monoclinic MgCd₂Se₃ [P2₁, #4], copper substituting for magnesium, 1 in 4 | r²SCAN | total spin magnetic moment of the cell: 1 μ_B | largest local spin magnetic moment μ_spin: 0.358 μ_B
rhombohedral LaYAl₂O₆ [R32, #155], silicon substituting for aluminum, 1 in 8 | GGA-PBE (remark: doubtful) | total spin magnetic moment of the cell: 0.401 μ_B | largest local spin magnetic moment μ_spin: 0.026 μ_B
rock-salt LiBr [Fm-3m], Te substituting for Br, 1 in 16 | GGA-PBE | total spin magnetic moment of the cell: 1 μ_B | largest local spin magnetic moment μ_spin: 0.299 μ_B
trigonal GeSi₃ [P3m1, #156], neutral silicon vacancy (site 8 of 9), 36-atom cell | GGA-PBE (remark: doubtful) | total spin magnetic moment of the cell: 0.123 μ_B | largest local spin magnetic moment μ_spin: 0.012 μ_B
trigonal ScIn₂Al₃N₆ [P3m1, #156], zinc substituting for indium (site 1 of 2), 1 in 6 | GGA-PBE (remark: doubtful) | total spin magnetic moment of the cell: 0.114 μ_B | largest local spin magnetic moment μ_spin: 0.034 μ_B
trigonal TiSiC₂ [P3m1, #156], nitrogen substituting for carbon (site 6 of 6), 1 in 24 | LDA (remark: doubtful) | total spin magnetic moment of the cell: 0.002 μ_B | largest local spin magnetic moment μ_spin: 0.000 μ_B
H-LaBO3 [P21/m], N substituting for O (site 1 of 2), 1 in 18 | GGA-PBE | total spin magnetic moment of the cell: 1 μ_B | largest local spin magnetic moment μ_spin: 0.501 μ_B
trigonal InGa₃P₃As [P3m1, #156], neutral arsenic vacancy, 32-atom cell | GGA-PBEsol (remark: doubtful) | total spin magnetic moment of the cell: 0.220 μ_B | largest local spin magnetic moment μ_spin: 0.028 μ_B
cubic Ho₃ScN₄ [Pm3̄m, #221], neutral nitrogen vacancy (next to 6 Ho), 32-atom cell | r²SCAN (remark: not the ground state; doubtful: the cells may be in different spin or electronic states, so their differences needn't come from the stated change) | total spin magnetic moment of the cell: 47.39 μ_B | largest local spin magnetic moment μ_spin: 3.920 μ_B
trigonal InGa₃Al₂N₆ [P3m1, #156], manganese substituting for aluminum (site 2 of 2), 1 in 6 | GGA-PBEsol | total spin magnetic moment of the cell: 3.999 μ_B | largest local spin magnetic moment μ_spin: 3.453 μ_B
monoclinic CdMnSe₂ [Cm, #8], chlorine substituting for selenium (next to 3 Cd and 1 Mn), 1 in 16 | GGA-PBEsol (remark: doubtful) | total spin magnetic moment of the cell: 0.040 μ_B | largest local spin magnetic moment μ_spin: 3.989 μ_B
H₂CdO₂, phosphorus substituting for oxygen in a sheet, 25% P | RPBE (remark: doubtful) | total spin magnetic moment of the cell: 0.143 μ_B | largest local spin magnetic moment μ_spin: 0.045 μ_B
cubic KNaTaNbO₆ [F4̄3m, #216], molybdenum substituting for niobium, 1 in 4 | GGA-PBE (remark: doubtful) | total spin magnetic moment of the cell: 0.052 μ_B | largest local spin magnetic moment μ_spin: 0.034 μ_B
trigonal ScGe₂SbTe₅ [P3m1, #156], neutral tellurium vacancy (next to 3 Sc), 36-atom cell | rev-vdW-DF2 (remark: doubtful) | total spin magnetic moment of the cell: 0.449 μ_B | largest local spin magnetic moment μ_spin: 0.071 μ_B
rhombohedral InGaN₂ [R3m, #160], sulfur substituting for nitrogen (next to 1 Ga and 3 In), 25% S | RPBE (remark: doubtful: the moment doesn't fit the electron count, so bands are partly filled on this k-mesh) | total spin magnetic moment of the cell: 0.635 μ_B | largest local spin magnetic moment μ_spin: 0.227 μ_B
cadmium diiodide, sulfur substituting for iodine in a sheet, under +1% of biaxial strain in its plane, 7.14% S | LDA | total spin magnetic moment of the cell: 1 μ_B | largest local spin magnetic moment μ_spin: 0.683 μ_B